Simulation summary

Q: What does r2SCAN+rVV10 give for a CoSi$_2$(110)/Pca2_1-Hf$_{0.5}$Zr$_{0.5}$O$_2$(001)/CoSi$_2$(110) heterostructure under short-circuit boundary conditions (8 cation planes thick, ordered alloy, fluorite-type CoSi2 strained to fit the film, abrupt single-domain model, polarization counted from cubic fluorite, at the interface that the polarization points toward) (remark: not checked against measurements; the film reconstructed here)?
A: The areal density of contacts from the film's O to the electrode's Si is 5.0 per nm², the shortest length of contacts from the film's O to the electrode's Si is 1.74 Å, the mean length of contacts from the film's O to the electrode's Si is 1.77 Å, the areal density of contacts from the film's O to the electrode's Co is 2.5 per nm², the shortest length of contacts from the film's O to the electrode's Co is 2.09 Å and the mean length of contacts from the film's O to the electrode's Co is 2.09 Å.